compound, symmetry, system, functional, result
Ir5Al, P4/mmm, on the lattice of Au5Al, DFT-PBEsol, average nearest-neighbor distance 2.703 angstrom; average Ir-site bond length (10 nearest neighbors) 2.806 angstrom
Ba2Sc2O5, C2/m, on the lattice of Sr2Sc2O5, DFT-r2SCAN, average nearest-neighbor distance 2.092 angstrom; average Ba-site bond length (7 nearest neighbors) 2.681 angstrom
Sb2Ga2SSe5, #8, "[001] axis strained by +1.5%, remaining dimensions unchanged", HSE06+D3, average nearest-neighbor distance 2.578 angstrom; minimum first-shell distance around Ga 2.476 angstrom; maximum first-shell Ga–neighbour separation r_max 2.634 angstrom
Au2SnSb2, #166, "(0001) biaxial strain, ε∥ = +3%, ε⊥ = 0", DFT-r2SCAN, average nearest-neighbor distance 2.910 angstrom; minimum first-shell distance around Sb 2.921 angstrom; maximum first-shell Sb–neighbour separation r_max 3.110 angstrom
Al2SnGeSb2Te8, #6, in the Sc2SnGeSb2Te8 lattice, r2SCAN+rVV10, average nearest-neighbor distance 2.898 angstrom; average Al-site bond length (6 nearest neighbors) 2.909 angstrom
Hf3MnPd12, #123, shear strain of +3% between the [001] and [110] directions, DFT-r2SCAN, average nearest-neighbor distance 2.751 angstrom; minimum first-shell distance around Hf 2.719 angstrom; maximum first-shell Hf–neighbour separation r_max 2.901 angstrom
scheelite-type calcium selenate, -, in the CaMoO4 lattice, DFT-r2SCAN, average nearest-neighbor distance 1.799 angstrom; average Se-site bond length (4 nearest neighbors) 1.662 angstrom
RbKAgSb, P-6m2, on the lattice of RbKNaSb, DFT-r2SCAN, average nearest-neighbor distance 3.454 angstrom; average Ag-site bond length (3 nearest neighbors) 3.274 angstrom
ReZrSe4, #65, in the ReTiSe4 lattice, DFT-r2SCAN, average nearest-neighbor distance 2.454 angstrom; average Zr-site bond length (6 nearest neighbors) 2.571 angstrom
Hf3Zr3PdSb2, #189, "(0001) biaxial strain, ε∥ = +4.5%, ε⊥ = 0", DFT-r2SCAN, average nearest-neighbor distance 2.923 angstrom; minimum first-shell distance around Zr 3.084 angstrom; maximum first-shell Zr–neighbour separation r_max 3.687 angstrom
ScGaB2O6, #148, in the LuScB2O6 lattice, DFT-HSE06, average nearest-neighbor distance 1.552 angstrom; average Ga-site bond length (6 nearest neighbors) 2.101 angstrom
MoSnTe4, #36, in the ZrSnTe4 lattice, r2SCAN+rVV10, average nearest-neighbor distance 2.878 angstrom; average Mo-site bond length (8 nearest neighbors) 2.905 angstrom
CoAlSn, Pnma, on the lattice of CoAlGe, DFT-r2SCAN, average nearest-neighbor distance 2.387 angstrom; average Sn-site bond length (10 nearest neighbors) 2.686 angstrom
Rb3TaS4, #217, in the Rb3TaSe4 lattice, DFT-HSE06, average nearest-neighbor distance 2.716 angstrom; mean first-shell distance at the S site 2.284 angstrom
InGaSSe, #160, "(0001) biaxial strain, ε∥ = +1.6%, ε⊥ = 0", HSE06+D3, average nearest-neighbor distance 2.506 angstrom; minimum first-shell distance around Ga 2.419 angstrom; maximum first-shell Ga–neighbour separation r_max 2.634 angstrom
Pt2Pb5, #166, in the Pt2Sn5 lattice, DFT-r2SCAN, average nearest-neighbor distance 2.806 angstrom; mean first-shell distance at the Pb site 3.001 angstrom